Calculations on an ultrathin sheet of tetragonal H4NBr (2-layer slab) with r2SCAN+D3(BJ) yield an IP of 7.51 eV.
Calculations on a (110)-oriented film of ordered Hg0.5Zn0.5S (approximately 8 Å thick, indexed in the ordered unit cell, with Se on the outermost S sites) with HSE06 yield an IP of 6.27 eV.
With PBEsol, we obtain for the (001) surface plane of BaTiO3 (BTO) (C2/c, monoclinic) (film 11.9 angstroms in thickness) an IP of 5.62 eV.
Calculations on the (100) surface plane of ordered In0.6Ga0.4As0.2Sb0.8 (Imm2, orthorhombic) (film 8.9 angstroms in thickness) with r²SCAN yield an IP of 4.75 eV.
Calculations on the (100) surface plane of AgTlI2 (I4/mcm, tetragonal) (film 8.2 angstroms in thickness) with sX-LDA yield an IP of 6.68 eV.
Calculations on the (11-20) surface plane of InSnBr3 (R3c, rhombohedral) (film 15.9 angstroms in thickness) with r²SCAN yield an IP of 5.71 eV.
With N12-SX, we obtain for a (110)-oriented film of K2Li2SnTe4 (approximately 9 Å thick, indexed in the unit cell of the ordered structure) an IP of 5.86 eV.
Calculations on an ultrathin sheet of AlGeTe3 (P-31m, trigonal) (1L) with HSE06+D3 yield an IP of 5.69 eV.
Calculations on the (11-20) surface of ZnIn4P4S (R3m) (8.2 Å film) with SCAN+rVV10 yield an IP of 5.51 eV.
With r2SCAN+rVV10, we obtain for the (010) surface plane of ordered Hg0.5Zn0.5Se (Cm, monoclinic) (film 6.2 angstroms in thickness) an IP of 5.74 eV.
Calculations on the (10-11) surface plane of KBS2 (potassium metathioborate) (R-3c, rhombohedral) (film 10.7 angstroms in thickness) with BEEF-vdW yield an IP of 5.40 eV.
Calculations on the (100) surface plane of SrPSe3 (P21/c, monoclinic) (film 11.5 angstroms in thickness) with PBEsol yield an IP of 5.35 eV.
Calculations on the (100) surface plane of Cs2RbI3 (Immm, orthorhombic) (film 5.3 angstroms in thickness) with r²SCAN yield an IP of 5.54 eV.
With rev-vdW-DF2, we obtain for a sheet of CuC4NH3I (P-1) (2 layers) an IP of 4.53 eV.
With HISS, we obtain for the (110) surface plane of Ga2SiS (I-42d, tetragonal) (film 7.8 angstroms in thickness) an IP of 5.79 eV.
Calculations on the (010) surface plane of Na5InO4 (Pmmn, orthorhombic) (film 7.6 angstroms in thickness) with PBEsol yield an IP of 3.63 eV.
Calculations on the (010) surface plane of Pt3S2Se2Te2 (Cm, monoclinic) (film 3.8 angstroms in thickness) with SG4 yield an IP of 5.09 eV.
Calculations on the (001) surface of SrMoO4 (P21/c) (10.5 Å film) with LDA yield an IP of 7.57 eV.
With HSE12s+SOC, we obtain for the (11-20) surface plane of PbSnO3 (lead metastannate) (R-3, rhombohedral) (film 8.2 angstroms in thickness) an IP of 7.13 eV.
With r²SCAN, we obtain for an ultrathin sheet of CuGeO3 (copper germanate) (C2/m, monoclinic) (1L) (remark: not the ground state) an IP of 6.87 eV.
With HSEsol, we obtain for the (110) surface of TiMoGe4 (F222) (8.5 Å film) an IP of 4.38 eV.
Calculations on the (110) surface plane of Cs2KRhF6 (Fm-3m, cubic) (film 6.4 angstroms in thickness) with r²SCAN yield an IP of 4.66 eV.
Calculations on the (100) surface plane of GeO2 (germania) (Pnma, orthorhombic) (film 7.2 angstroms in thickness) with r²SCAN yield an IP of 6.75 eV.
Calculations on the (001) surface plane of orthorhombic yttrium nickelate perovskite (film 5.1 angstroms in thickness) with LDA yield an IP of 5.75 eV.
With HSE06, we obtain for a sheet of ZrTe (remark: doubtful) an IP of 3.87 eV.
Calculations on the (110) surface plane of Rb2CdZn2O4 (C2/m, monoclinic) (film 6.5 angstroms in thickness) with GAM yield an IP of 3.91 eV.
Calculations on the (110) surface of half-Heusler LiZnAs (F-43m) (16.6 Å film) with r2SCAN+D3(BJ) yield an IP of 4.11 eV.
With r2SCAN+SOC, we obtain for the (11-20) surface plane of Rb2NaMnH6 (P-3m1, trigonal) (film 5.9 angstroms in thickness) an IP of 1.88 eV.
Calculations on the (11-20) surface plane of LiSnBr3 (R3c, rhombohedral) (film 10.8 angstroms in thickness) with HISS yield an IP of 7.12 eV.
Calculations on the (110) surface plane of Rb3CoH6 (Fm-3m, cubic) (film 6.0 angstroms in thickness) with PBEsol yield an IP of 2.10 eV.
With HISS, we obtain for the (10-10) surface plane of β-Na2ThF6 (film 15.6 angstroms in thickness) an IP of 10.27 eV.
Calculations on a sheet of Sb2SSeTe (Cm) (2 layers) with LDA (remark: doubtful) yield an IP of 5.60 eV.